{"formula": "Al₂Ag₉Ca", "sg": "I4₁/amd", "xc": "DFT-HSE06", "calculated electronic band gap [eV]": 0.00}
{"formula": "Ti3Al2O", "sg": "P4132", "xc": "DFT-r2SCAN", "calculated electronic band gap [eV]": 0.00}
{"formula": "LiNO₃", "sg": "R3̄c", "xc": "DFT-HSE06", "calculated electronic band gap [eV]": 5.19}
{"formula": "GaCoNa₂O₄", "sg": "P2₁", "xc": "DFT-HSE06", "calculated electronic band gap [eV]": 3.21}
{"formula": "CsSe₄", "sg": "Pbcm", "xc": "DFT-HSE06", "calculated electronic band gap [eV]": 1.64}
{"formula": "Sr₆P₃N", "sg": "Ia3̄", "xc": "DFT-HSE06", "calculated electronic band gap [eV]": 1.52}
{"formula": "CrRb₂Se₃", "sg": "Cmcm", "xc": "DFT-r2SCAN", "calculated electronic band gap [eV]": 0.00}
{"formula": "AlLiSeS", "sg": "Pmm2", "xc": "DFT-HSE06", "calculated electronic band gap [eV]": 3.18}
{"formula": "Mn₂NiTl₂O₆", "sg": "R3̄", "xc": "DFT-HSE06", "calculated electronic band gap [eV]": 3.03}
{"formula": "K2GeTe4", "sg": "P21/c", "xc": "HSEsol", "calculated electronic band gap [eV]": 1.79}
{"formula": "SnZnCu₂Te₂Se₂", "sg": "C2", "xc": "HSEsol", "calculated electronic band gap [eV]": 0.66}
{"formula": "YMoO3", "sg": "Pnma", "xc": "DFT-HSE06", "calculated electronic band gap [eV]": 2.70}
{"formula": "LaScGe", "sg": "I4/mmm", "xc": "DFT-r2SCAN", "calculated electronic band gap [eV]": 0.00}
{"formula": "Pd₂AgSe₃", "sg": "P3̄m1", "xc": "DFT-HSE06", "calculated electronic band gap [eV]": 0.17}
{"formula": "Pd₃Te₄", "sg": "C2/m", "xc": "HSE06 with spin-orbit coupling", "calculated electronic band gap [eV]": 0.00, "measured": "Pd1.5Te2 (alloy): band gap 0 eV (a metal, no gap)"}
{"formula": "ZrCrAs2", "sg": "P-3m1", "xc": "DFT-r2SCAN", "calculated electronic band gap [eV]": 0.00}